Calculated properties

MnPd2 (space group Cmmm) | r²SCAN | ρ: 9.99 g/cm3 | formation energy ΔEcp relative to the most competing phases: 20 meV per atom | crystal binding energy relative to isolated atoms: 4.24 eV/atom | electronic DOS g(EF): 0.33 per eV per atom
Li5 O5 Ta1 (space group C2/m), substitutional Ge on the Ta site | the study of a defect (r2SCAN, against HSE06's band edges, with one trapped carrier's self-interaction removed) | ΔEf of the defect at midgap under optimal growth conditions for its formation: 0.38 eV
NaHgGe (space group P21/c), (10-2) surface | r²SCAN | surface energy per unit area: 0.43 J/m^2
Ba2 Cr1 Nb1 O6 (space group P63/mmc) | PBEsol+U, on the structure from r2SCAN, of the electrons alone, at long wavelengths | index of refraction: 2.412 | optical anisotropy Δn: 0.058
Al1 C2 Ti4 (space group Cmcm) | r²SCAN | formation energy per atom: -0.71 eV/atom
Ag2 Hg2 O12 Te3 (space group P21/c) | HSE06 | calculated direct gap Eg^dir: 1.85 eV | calculated Eg^SOC: 1.80 eV | ρ: 7.32 g/cm3 | formation energy ΔEcp relative to the most competing phases: -8 meV per atom
ScMg3 (space group Pm-3m) | r²SCAN | ρ: 2.14 g/cm3 | formation energy ΔEcp relative to the most competing phases: -7 meV per atom | crystal binding energy relative to isolated atoms: 2.32 eV/atom | electronic DOS g(EF): 0.97 per eV per atom
Ra3Ir2O9 (space group R-3c) | r²SCAN | calculated direct gap Eg^dir: 1.16 eV
Bi2GeTe4 (space group R-3m) | the RPA on parting layers (on PBEsol's orbitals, with r2SCAN+rVV10's spacing and relaxation) | RPA exfoliation energy: 16.5 meV/Å²
Hf3 N2 O3 (space group Cmcm), substitutional Sc on the Hf site | derived from HSE06, and from the study of a defect (r2SCAN, against HSE06's band edges) | depth of the dopant acceptor level from the nearest band edge: 0.62 eV
N1 Zn1 Zr6 (space group P-1) | r²SCAN | energy cost of the most favourable interchange of two atoms of different species: 0.68 eV
Ba1 O6 Sr1 Zr2 (space group P4/mmm) | HSE06 | cell volume per atom: 14.4 Å³/atom
Fe1 Nb6 Rh1(211) slab (space group Pm-3) | r²SCAN | workfunction: 3.94 eV
Br5 Cs2 Mn1 (space group P4/mmm) | r2SCAN+rVV10 | incompressibility: 14 GPa
MoRu3 (space group P63/mmc) | PBEsol | cell volume per atom: 13.8 Å³/atom
Bi1 Ni6 Pr12 (space group Im-3) | r2SCAN+rVV10 | ρ: 7.24 g/cm3 | formation energy ΔEcp relative to the most competing phases: 3 meV per atom | electronic DOS g(EF): 1.06 per eV per atom